Calculations on an O atom (bonded to 1 In, 1 Ga and 1 Zn; 3.19 Å from the defect) at interstitial H (charge +1; as a hydroxyl; nearest metals Zn at 2.5 Å, In at 2.6 Å, Ga at 2.9 Å, Zn at 2.9 Å and Zn at 3.1 Å) in amorphous InGaZnO₄ quenched at 3 K/ps with HSE06 on r2SCAN geometries (remark: such values missed their lab check; a learned potential made the glass; includes a lasting rearrangement of the glass) yield a ¹⁷O quadrupolar coupling constant C_Q of 4.29 MHz. With r2SCAN, we obtain for an O atom (bonded to 1 In, 2 Ga and 1 Zn; 2.83 Å from the defect) at an O vacancy holding one H (charge +1; as H on metal; the missing O was bonded to 2 In and 1 Ga; nearest metals Ga at 1.6 Å, In at 2.1 Å, In at 2.9 Å, In at 3.1 Å and Ga at 3.2 Å) in a-In–Ga–Zn–O with cation ratio In:Ga:Zn = 4:2:3 (remark: such values missed their lab check; a learned potential made the glass; the sign means little, as η is near 1) a ¹⁷O quadrupolar coupling constant C_Q of 3.62 MHz and a ηQ of 0.94. Calculations on an O atom (bonded to 1 In and 2 Ga at 1.86 to 2.19 Å) in a-InGaO (In:Ga = 1:1) (undefected host, quenched structure no. 1) with r2SCAN with semicore states (remark: such values missed their lab check; a learned potential made the glass) yield a ¹⁷O quadrupolar coupling constant C_Q of 5.19 MHz. Calculations on an O atom (bonded to 3 In at 2.08 to 2.12 Å) in a-InGaO (In:Ga = 2:1) (undefected host, quenched structure no. 1) with r2SCAN with semicore states (remark: such values missed their lab check; a learned potential made the glass) yield a ¹⁷O quadrupolar coupling constant C_Q of 4.56 MHz. With r2SCAN, we obtain for an O atom (neighbours Zn at 1.84 Å (which has 4 O), Zn at 1.98 Å (4 O), Zn at 2.03 Å (4 O), In at 2.24 Å (5 O); 2.6 Å from the defect) at an O vacancy holding two H (charge 0; as two H on metals; the missing O was bonded to 2 In and 2 Zn; nearest metals Zn at 2.1 Å, Zn at 2.2 Å, In at 2.2 Å, In at 2.5 Å and Zn at 3.5 Å) in amorphous In-Ga-Zn oxide (In:Ga:Zn = 1:1:2) (remark: such values missed their lab check; a learned potential made the glass) a ¹⁷O quadrupolar coupling constant C_Q of 2.49 MHz and a ηQ of 0.87. Calculations on an O atom (bonded to 3 Ga; 3.15 Å from the defect) at an O vacancy (charge +2; the missing O was bonded to 3 Ga; nearest metals Ga at 2.6 Å, Ga at 2.8 Å, Ga at 2.8 Å, Ga at 3.0 Å and Ga at 3.2 Å) in amorphous Ga2O3 with HSE06 on r2SCAN geometries (remark: such values missed their lab check; a learned potential made the glass) yield a ¹⁷O quadrupolar coupling constant C_Q of 6.04 MHz. With HSE06 on r2SCAN geometries, we obtain for an O atom (bonded to 2 In, 1 Ga and 1 Zn; 3.11 Å from the defect) at an O vacancy (charge 0; the missing O was bonded to 3 In; nearest metals In at 1.8 Å, In at 1.8 Å, In at 2.1 Å, Ga at 3.6 Å and Zn at 3.7 Å) in a-In–Ga–Zn–O with cation ratio In:Ga:Zn = 3:1:2 (remark: such values missed their lab check; a learned potential made the glass) a ¹⁷O quadrupolar coupling constant C_Q of 4.07 MHz. Calculations on an O atom (bonded to 1 In and 2 Ga at 1.82 to 2.21 Å) in a-In–Ga–Zn–O with cation ratio In:Ga:Zn = 2:1:1 (undefected host, quenched structure no. 1) with HSE06 on r2SCAN geometries (remark: such values missed their lab check; a learned potential made the glass) yield a ¹⁷O quadrupolar coupling constant C_Q of 5.23 MHz. Calculations on an O atom (bonded to 2 In and 1 Ga; 3.58 Å from the defect) at an O vacancy (charge +2; the missing O was bonded to 3 In and 1 Ga; nearest metals In at 2.2 Å, In at 2.4 Å, Ga at 2.6 Å, In at 2.8 Å and In at 3.8 Å) in a-In–Ga–Zn–O with cation ratio In:Ga:Zn = 4:1:1 with LAK on r2SCAN geometries (remark: such values missed their lab check; a learned potential made the glass) yield a ¹⁷O quadrupolar coupling constant C_Q of 4.62 MHz. With HSE06 on r2SCAN geometries, we obtain for an O atom (bonded to 4 In; 3.11 Å from the defect) at an O vacancy holding one H (charge +1; as H on metal; the missing O was bonded to 4 In; nearest metals In at 2.0 Å, In at 2.5 Å, In at 2.6 Å, In at 3.0 Å and In at 3.7 Å) in amorphous In2O3 (remark: such values missed their lab check; a learned potential made the glass; the sign means little, as η is near 1) a ¹⁷O quadrupolar coupling constant C_Q of -3.30 MHz. With r2SCAN, we obtain for an O atom (bonded to 2 In, 1 Ga and 1 Zn; 3.56 Å from the defect) at interstitial H (charge -1; as a hydroxyl; nearest metals Ga at 2.3 Å, In at 2.4 Å, Ga at 2.6 Å, Zn at 2.6 Å and In at 2.6 Å) in a-In–Ga–Zn–O with cation ratio In:Ga:Zn = 1:2:1 (remark: such values missed their lab check; a learned potential made the glass; metals trap two of the electrons, and in HSE06 such forms are almost never as stable as charge +1; includes a lasting rearrangement of the glass) a ¹⁷O quadrupolar coupling constant C_Q of -1.46 MHz and a ηQ of 0.81. Calculations on an O atom (bonded to 3 In and 1 Zn; 3.88 Å from the defect) at interstitial H (charge -1; as H on metal; nearest metals Ga at 1.6 Å, Ga at 2.1 Å, Ga at 3.1 Å, In at 3.2 Å and In at 3.2 Å) in a-In–Ga–Zn–O with cation ratio In:Ga:Zn = 3:1:1 with LAK on r2SCAN geometries (remark: such values missed their lab check; a learned potential made the glass; usually not the lowest form at this charge) yield a ¹⁷O quadrupolar coupling constant C_Q of 3.72 MHz. With LAK on r2SCAN geometries, we obtain for an O atom (bonded to 4 Zn at 1.89 to 2.39 Å) in amorphous In-Zn oxide (In:Zn = 1:5) (defect-free, quenched sample 2) (remark: such values missed their lab check; a learned potential made the glass) a ¹⁷O quadrupolar coupling constant C_Q of 2.84 MHz. Calculations on an O atom (bonded to 3 In and 1 Zn; 2.83 Å from the defect) at an O vacancy (charge 0; the missing O was bonded to 1 In and 3 Zn; nearest metals Zn at 1.5 Å, Zn at 1.7 Å, In at 1.9 Å, Zn at 2.5 Å and Zn at 3.6 Å) in amorphous In-Ga-Zn oxide (In:Ga:Zn = 1:1:4) with HSE06 on r2SCAN geometries (remark: such values missed their lab check; a learned potential made the glass) yield a ¹⁷O quadrupolar coupling constant C_Q of 2.35 MHz. With HSE06 on r2SCAN geometries, we obtain for an O atom (bonded to 2 In and 1 Ga at 1.79 to 2.24 Å) in amorphous In-Ga-Zn oxide (In:Ga:Zn = 2:1:2) (defect-free, quenched sample 3) (remark: such values missed their lab check; a learned potential made the glass) a ¹⁷O quadrupolar coupling constant C_Q of 4.52 MHz. Calculations on an O atom (bonded to 1 In and 2 Zn; 2.02 Å from the defect) at interstitial H (charge +1; as a hydroxyl; nearest metals Zn at 2.5 Å, Zn at 2.6 Å, In at 2.6 Å, In at 2.6 Å and In at 2.8 Å) in a-In–Ga–Zn–O with cation ratio In:Ga:Zn = 5:1:6 with r2SCAN (remark: such values missed their lab check; a learned potential made the glass) yield a ¹⁷O quadrupolar coupling constant C_Q of 3.84 MHz and a ηQ of 0.69. Calculations on an O atom (bonded to 3 In and 1 Zn; 2.62 Å from the defect) at interstitial H (charge -1; as H on metal; nearest metals Zn at 1.7 Å, In at 2.0 Å, Zn at 2.7 Å, In at 2.8 Å and In at 3.2 Å) in a-InZnO (In:Zn = 2:1) with HSE06 on r2SCAN geometries (remark: such values missed their lab check; a learned potential made the glass; usually not the lowest form at this charge) yield a ¹⁷O quadrupolar coupling constant C_Q of 0.62 MHz. Calculations on an O atom (bonded to 2 In, 1 Ga and 1 Zn; 2.83 Å from the defect) at an O vacancy holding two H (charge 0; as two H on metals; the missing O was bonded to 2 In and 1 Zn; nearest metals In at 2.1 Å, In at 2.1 Å, Zn at 2.2 Å, In at 3.2 Å and Zn at 3.2 Å) in a-In–Ga–Zn–O with cation ratio In:Ga:Zn = 5:1:3 with r2SCAN (remark: such values missed their lab check; a learned potential made the glass) yield a ¹⁷O quadrupolar coupling constant C_Q of 2.77 MHz and a ηQ of 0.39. Calculations on an O atom (bonded to 1 Ga and 2 Zn; 2.77 Å from the defect) at interstitial H (charge -1; as H on metal; nearest metals Zn at 1.6 Å, Zn at 1.7 Å, Zn at 2.9 Å, Ga at 3.0 Å and Zn at 3.2 Å) in amorphous Ga-Zn oxide (Ga:Zn = 1:2) with r2SCAN (remark: such values missed their lab check; a learned potential made the glass; usually not the lowest form at this charge) yield a ¹⁷O quadrupolar coupling constant C_Q of -2.54 MHz and a ηQ of 0.82. With r2SCAN with semicore states, we obtain for an O atom (bonded to 2 In and 1 Ga at 1.90 to 2.10 Å) in a-In–Ga–Zn–O with cation ratio In:Ga:Zn = 2:2:1 (undefected host, quenched structure no. 5) (remark: such values missed their lab check; a learned potential made the glass) a ¹⁷O quadrupolar coupling constant C_Q of 4.85 MHz.